First-principles data

Q: What does r²SCAN+rVV10 give for Pd2Ir2S5 (palladium iridium sulfide) (Pbcn, No. 60)?
A: The formation enthalpy is -0.28 eV/atom.

Q: What does r²SCAN+rVV10 give for Au2ZrOSe4 (Pm, No. 6)?
A: The formation enthalpy is -0.91 eV/atom.

In experiments on GeO2 (P3121), the formation enthalpy is -551 kJ/mol, or -1.904 eV/atom (hexagonal, 298 K).
Task: estimate the r²SCAN+U result for quartz-type GeO2.
Answer: formation enthalpy -1.86 eV/atom

Task: estimate the r²SCAN+rVV10 result for YCu5S4 (Pna21).
Answer: formation enthalpy -0.75 eV/atom